First-principles data

* WTaC (C2/m), -2.4% biaxial strain in the (001) plane: PBE maximum first-shell bond length around tungsten 2.149 Å, (001) out-of-plane strain 1.625 %